{"compound": "CoNiSn6", "space_group": "C2/m", "method": "r²SCAN", "states at Fermi level with spin-orbit coupling [per eV per atom]": 0.34}
{"compound": "Au2F5", "space_group": "C2/c", "method": "r²SCAN", "energy of formation [eV per atom]": -1.0}